Simulation summary

r2SCAN meta-GGA gives Mg2Ru3O8 [No. 12] (remark: the magnetic order is undecided) a net magnetization of 0.46 μB/atom. HSEsol gives Ag2CdSnTe4 [No. 121] a net magnetization of 0.00 μB/atom. r2SCAN meta-GGA predicts that InB3O6 [No. 5] has a net magnetization of 0.00 μB/atom. rev-vdW-DF2 gives 1T-PdTe2 a net magnetization of 0.00 μB/atom.